Simulation summary

We ran HSE06+D3(BJ) on a free-standing 2D crystal of rhombohedral RhSb₃S₈ (R3̄m) (2L) and found that its electronic DOS in a window of about ±0.2 eV centered on the Fermi energy is 0.365 states/eV per atom. We ran r2SCAN on the (100) surface of Sc2Zn (I4/mmm) (9.8 Å film) and found that its electronic DOS in a window of about ±0.2 eV centered on the Fermi energy is 1.239 states/eV per atom. We ran PBEsol on a (101̄0)-oriented hexagonal Sc₆RuP₂ surface (P6̄2m) (6.2 Å thick) and found that its electronic DOS in a window of about ±0.2 eV centered on the Fermi energy is 1.262 states/eV per atom. We ran PBEsol on a (1 0 0)-oriented orthorhombic Ti₃AuAl₂ surface (Cmmm) (5.8 Å thick) and found that its electronic DOS in a window of about ±0.2 eV centered on the Fermi energy is 1.316 states/eV per atom. We ran HSE06 on a (0 1 0)-oriented orthorhombic Sr₂Cu surface (Pnma) (8.6 Å thick) and found that its electronic DOS in a window of about ±0.2 eV centered on the Fermi energy is 0.733 states/eV per atom. We ran r2SCAN on a (101̄0)-oriented hexagonal Ti₂Al surface (P6̄2m) (17.3 Å thick) and found that its electronic DOS in a window of about ±0.2 eV centered on the Fermi energy is 0.656 states/eV per atom. We ran PBEsol on the (001) surface of TaNb2Ge6 (C222) (20.2 Å film) and found that its electronic DOS in a window of about ±0.2 eV centered on the Fermi energy is 0.568 states/eV per atom. We ran PBEsol on a (001)-oriented film of BaY₃Ru (thickness t ≈ 13 Å (ordered-cell indices)) and found that its electronic DOS in a window of about ±0.2 eV centered on the Fermi energy is 1.107 states/eV per atom. We ran HSE06 on a (1 1 0)-oriented orthorhombic Pd₄Ag surface (Immm) (9.0 Å thick) and found that its electronic DOS in a window of about ±0.2 eV centered on the Fermi energy is 0.881 states/eV per atom. We ran HSE06 on SrMg2InSn (I4mm) and found that its electronic DOS in a window of about ±0.2 eV centered on the Fermi energy is 0.211 states/eV per atom. We ran HSE06 on tetragonal Ta₃Al₂ (P4/mbm) and found that its electronic DOS in a window of about ±0.2 eV centered on the Fermi energy is 0.230 states/eV per atom. When a (0 1 0)-oriented orthorhombic ZrCoGe surface (Pnma) (3.9 Å thick) is calculated with PBEsol, the electronic DOS in a window of about ±0.2 eV centered on the Fermi energy is 1.024 states/eV per atom. We ran r2SCAN on tetragonal Sr₂CoPtO₆ (I4/m) (remark: doubtful: it relaxed to a cell whose proportions differ from the given one's by over 8%) and found that its electronic DOS in a window of about ±0.2 eV centered on the Fermi energy is 0.448 states/eV per atom, its spin polarization near the Fermi level is -97.57 % and its largest local magnetic moment (spin contribution) is 2.999 μB. When monoclinic Hf₂Mo₂C₃ (C2/m) is calculated with HSE06, the electronic DOS in a window of about ±0.2 eV centered on the Fermi energy is 0.334 states/eV per atom. When a (1 0 0)-oriented orthorhombic YGe surface (Pnma) (7.9 Å thick) is calculated with PBEsol, the electronic DOS in a window of about ±0.2 eV centered on the Fermi energy is 0.734 states/eV per atom. We ran PBEsol on a (1 0 0)-oriented monoclinic Rh₆CoPt₂ surface (C2/m) (16.2 Å thick) and found that its electronic DOS in a window of about ±0.2 eV centered on the Fermi energy is 1.538 states/eV per atom, its spin polarization near the Fermi level is 0.62 % and its largest local magnetic moment (spin contribution) is 1.853 μB. We ran HSE06 on a (0 0 1)-oriented monoclinic CoCr₂Se₄ surface (C2/m) (16.3 Å thick) and found that its electronic DOS in a window of about ±0.2 eV centered on the Fermi energy is 0.207 states/eV per atom, its spin polarization near the Fermi level is 95.29 % and its largest local magnetic moment (spin contribution) is 3.279 μB. When cubic MgIrAgIn (F4̄3m) is calculated with LDA (VWN), the electronic DOS in a window of about ±0.2 eV centered on the Fermi energy is 0.405 states/eV per atom and the mean Fermi velocity ⟨v_F⟩ is 7.825 10⁵ m/s. When a (101̄0)-oriented film of SrMgAg₂Ga₂ (about 12 Å thick, with zinc in place of the outermost silver) is calculated with PBEsol (remark: doubtful), the electronic DOS in a window of about ±0.2 eV centered on the Fermi energy is 0.358 states/eV per atom. When a (1 1 0)-oriented D03 Fe₃Ge surface (8.0 Å thick) is calculated with PBEsol+SOC, the electronic DOS in a window of about ±0.2 eV centered on the Fermi energy is 0.986 states/eV per atom, the largest local magnetic moment (spin contribution) is 2.638 μB and the maximum magnitude of the site-projected orbital moment is 0.071 μB. When a (1 0 1)-oriented tetragonal W₃RuIr₂ surface (P4/mmm) (10.7 Å thick) is calculated with HSE06, the electronic DOS in a window of about ±0.2 eV centered on the Fermi energy is 0.631 states/eV per atom. We ran PBEsol on rhombohedral Ta₂NbWC₃ (R3m) and found that its electronic DOS in a window of about ±0.2 eV centered on the Fermi energy is 0.353 states/eV per atom, its shear modulus (VRH average) is 160.0 GPa, its Young's modulus E in the Hill approximation is 409.4 GPa, its elastic stiffness coefficient c11 is 535.8 GPa, its elastic stiffness coefficient c12 is 172.3 GPa and its elastic stiffness coefficient c13 is 211.2 GPa. We ran r2SCAN on tetragonal PuPd₂Si₂ (I4/mmm) (remark: not the ground state) and found that its electronic DOS in a window of about ±0.2 eV centered on the Fermi energy is 1.053 states/eV per atom, its spin polarization near the Fermi level is 45.44 % and its largest local magnetic moment (spin contribution) is 4.991 μB. When the (10-10) surface of BaIrRh2In4 (R-3m) (3.9 Å film) is calculated with r²SCAN+SOC (remark: doubtful), the electronic DOS in a window of about ±0.2 eV centered on the Fermi energy is 0.567 states/eV per atom.